Computed values

## AgCd2InS4 in Cm
r2SCAN+rVV10 results
heat of formation: -0.65 eV atom⁻¹

## GaAlSb2 in R3m
r2SCAN+rVV10 results
heat of formation: -0.22 eV atom⁻¹

## vanadium chromium aluminum boride VCr₂AlB₄ in Pmmm, no. 47, nonmagnetic calculation
DFT (r2SCAN) results
heat of formation: -0.55 eV atom⁻¹

## Y2Co2In in P4/mbm
DFT (r2SCAN) results
heat of formation: -0.25 eV atom⁻¹

## intermetallic ScPd₆Cu in Fm-3m, no. 225
DFT (r2SCAN) results
heat of formation: -0.43 eV atom⁻¹

## Al3BC3 in P63cm
DFT (r2SCAN) results
heat of formation: -0.22 eV atom⁻¹

## zirconium antimonide Zr₁₀Sb₇ in Pmma, no. 51, nonmagnetic calculation
DFT (r2SCAN) results
heat of formation: -0.77 eV atom⁻¹

## Zr2IrAl3 in P63/mmc
DFT (r2SCAN) results
heat of formation: -0.84 eV atom⁻¹

## Bi₃SbTe₆ in P2₁/m, no. 11
hybrid DFT (HSE06) results
heat of formation: -0.19 eV atom⁻¹

## lithium iron tantalum oxide Li₇FeTa₈O₂₄ in P1, no. 1
DFT (r2SCAN) results
heat of formation: -2.75 eV atom⁻¹

## LuY7Mo8F48 in R-3
r2SCAN+U results
heat of formation: -3.59 eV atom⁻¹

## DyPdGa in Pnma
DFT (r2SCAN) results
heat of formation: -0.96 eV atom⁻¹